Formula & Symmetry & Method & Remark & ΔE_mix vs. Cmcm SrY2O4 and Cmcm CaY2O4 [meV atom⁻¹] \\
\hline
orthorhombic Y4CaSrO8 & Amm2, no. 38 & hybrid DFT (HSE06) & doubtful: it includes the strain energy of another functional's geometry & 1.426 \\